compound & space group & theory & result \\
\hline
orthorhombic Ti2AlB2 & Cmmm & r²SCAN & Im ε_inter at ħω = 0.5 eV 32; Im ε_inter at ħω = 0.75 eV 30; Im ε_inter at ħω = 1 eV 30; Im ε_inter at ħω = 1.25 eV 26; Im ε_inter at ħω = 1.5 eV 23; Im ε_inter at ħω = 2 eV 16 \\
tetragonal V3Cu2 & I4/mmm & r²SCAN & Im ε_inter at ħω = 3 eV 22; Im ε_inter at ħω = 5 eV 10 \\
orthorhombic SrCu4Ge2 & Cmmm & r²SCAN & Im ε_inter at ħω = 3 eV 9.3; Im ε_inter at ħω = 5 eV 7.3 \\
rhombohedral SrCoGe2 & R-3m & r²SCAN & Im ε_inter at ħω = 3 eV 6.8; Im ε_inter at ħω = 5 eV 10 \\
rhombohedral CaY & R-3m & r²SCAN & Im ε_inter at ħω = 3 eV 4.8; Im ε_inter at ħω = 5 eV 2.9 \\
hexagonal LaY2Ga6 & P6/mmm & r²SCAN & Im ε_inter at ħω = 0.5 eV 10; Im ε_inter at ħω = 0.75 eV 9.3; Im ε_inter at ħω = 1 eV 10; Im ε_inter at ħω = 1.25 eV 14; Im ε_inter at ħω = 1.5 eV 20; Im ε_inter at ħω = 2 eV 20 \\
monoclinic Ca2PdP & P21/m & r²SCAN & Im ε_inter at ħω = 3 eV 8.5; Im ε_inter at ħω = 5 eV 5.5 \\
tetragonal LaPt2SnSi & P4/nmm & r²SCAN & Im ε_inter at ħω = 0.5 eV 41; Im ε_inter at ħω = 0.75 eV 30; Im ε_inter at ħω = 1 eV 24; Im ε_inter at ħω = 1.25 eV 20; Im ε_inter at ħω = 1.5 eV 15; Im ε_inter at ħω = 2 eV 19 \\
orthorhombic Rh2IrZn8 & Immm & r²SCAN & Im ε_inter at ħω = 0.5 eV 39; Im ε_inter at ħω = 0.75 eV 42; Im ε_inter at ħω = 1 eV 23; Im ε_inter at ħω = 1.25 eV 24; Im ε_inter at ħω = 1.5 eV 22; Im ε_inter at ħω = 2 eV 16 \\
cubic AgPd2Se4 & Fd-3m & r²SCAN & Im ε_inter at ħω = 3 eV 11; Im ε_inter at ħω = 5 eV 3.7 \\
tetragonal Ta5Mo4Pt & P4/mmm & r²SCAN & Im ε_inter at ħω = 3 eV 18; Im ε_inter at ħω = 5 eV 17 \\
orthorhombic Hf5Ni2Pt & Ibam & r²SCAN & Im ε_inter at ħω = 3 eV 13; Im ε_inter at ħω = 5 eV 9.7 \\
cubic Sr2Ir & Fm-3m & r²SCAN & Im ε_inter at ħω = 0.5 eV 0.00; Im ε_inter at ħω = 0.75 eV 0.00; Im ε_inter at ħω = 1 eV 0.37; Im ε_inter at ħω = 1.25 eV 11; Im ε_inter at ħω = 1.5 eV 24; Im ε_inter at ħω = 2 eV 8.9 \\
orthorhombic Sr2AuZn & Amm2 & r²SCAN & Im ε_inter at ħω = 0.5 eV 66; Im ε_inter at ħω = 0.75 eV 52; Im ε_inter at ħω = 1 eV 28; Im ε_inter at ħω = 1.25 eV 21; Im ε_inter at ħω = 1.5 eV 14; Im ε_inter at ħω = 2 eV 6.2 \\
MgRuSb & Pnma & r²SCAN & Im ε_inter at ħω = 3 eV 13; Im ε_inter at ħω = 5 eV 8.1 \\
cubic Nb6CoAl & Pm-3 & r²SCAN & Im ε_inter at ħω = 0.5 eV 109; Im ε_inter at ħω = 0.75 eV 79; Im ε_inter at ħω = 1 eV 71; Im ε_inter at ħω = 1.25 eV 59; Im ε_inter at ħω = 1.5 eV 48; Im ε_inter at ħω = 2 eV 31 \\